Simulation summary

Calculations on Ni₄Mg₂AsP₃ (Amm2) (+1.8% shear strain between [100] and [001]) with PBEsol+DMFT yield a largest long-lived d-shell local moment in the paramagnetic state of 0.046 μ_B, a largest unscreened (instantaneous) d-shell local moment of 0.956 μ_B and a quasiparticle mass enhancement of 1.185.
With PBEsol+DMFT, we obtain for FeRb₂Br₄ (I4/mmm) (remark: not the ground state) a largest long-lived d-shell local moment in the paramagnetic state of 3.866 μ_B and a largest unscreened (instantaneous) d-shell local moment of 3.883 μ_B.
With PBEsol+DMFT, we obtain for CuS (P63mc) (-1.2% biaxial strain in the (0001) plane) a largest long-lived d-shell local moment in the paramagnetic state of 0.033 μ_B, a largest unscreened (instantaneous) d-shell local moment of 0.556 μ_B and a quasiparticle mass enhancement of 1.039.
Calculations on NiFe₂V (R3̄m) (on the lattice of MnFe2Ni) with PBEsol+DMFT yield a largest long-lived d-shell local moment in the paramagnetic state of 1.626 μ_B, a largest unscreened (instantaneous) d-shell local moment of 2.305 μ_B and a quasiparticle mass enhancement of 3.248.
Calculations on WNbSSe₃ (P3m1) with PBEsol+DMFT yield a largest long-lived d-shell local moment in the paramagnetic state of 0.231 μ_B, a largest unscreened (instantaneous) d-shell local moment of 1.709 μ_B and a quasiparticle mass enhancement of 1.139.
Calculations on MoWTa₂C₄ (Amm2) with PBEsol+DMFT yield a largest long-lived d-shell local moment in the paramagnetic state of 0.075 μ_B, a largest unscreened (instantaneous) d-shell local moment of 1.705 μ_B and a quasiparticle mass enhancement of 1.015.
Calculations on Ni₂Pt₂Fe (C2/m) with PBEsol+DMFT yield a largest long-lived d-shell local moment in the paramagnetic state of 2.562 μ_B and a largest unscreened (instantaneous) d-shell local moment of 2.791 μ_B.
Calculations on CaRu2GeAs (I4mm) with PBEsol+DMFT yield a largest long-lived d-shell local moment in the paramagnetic state of 0.083 μ_B, a largest unscreened (instantaneous) d-shell local moment of 1.431 μ_B and a quasiparticle mass enhancement of 1.124.
With PBEsol+DMFT, we obtain for Al₂ZnMo (I4̄m2) a largest long-lived d-shell local moment in the paramagnetic state of 0.047 μ_B, a largest unscreened (instantaneous) d-shell local moment of 1.657 μ_B and a quasiparticle mass enhancement of 1.093.
Calculations on BiCoZr (F4̄3m) (-1% uniaxial strain along [110]) with PBEsol+DMFT yield a largest long-lived d-shell local moment in the paramagnetic state of 0.039 μ_B and a largest unscreened (instantaneous) d-shell local moment of 1.353 μ_B.
With PBEsol+DMFT, we obtain for D03 Fe₃Ge a largest long-lived d-shell local moment in the paramagnetic state of 2.402 μ_B and a largest unscreened (instantaneous) d-shell local moment of 2.646 μ_B.
With PBEsol+DMFT, we obtain for GaAl₂Zn₆V₃ (C2/m) (-1.5% biaxial strain in the (001) plane) a largest long-lived d-shell local moment in the paramagnetic state of 0.297 μ_B, a largest unscreened (instantaneous) d-shell local moment of 1.943 μ_B and a quasiparticle mass enhancement of 1.317.